| Compound | Case | Method | Remark | Interatomic distance d_P–P from the defect P, averaged over 4 adjacent P atoms (single-k-point calculation, 64-site supercell) [Å] |
|---|---|---|---|---|
| zincblende GaP | P-on-Ga antisite defect, defect charge +1, local symmetry Td | RPBE at r²SCAN's lattice | the cell may be too small | 2.311 |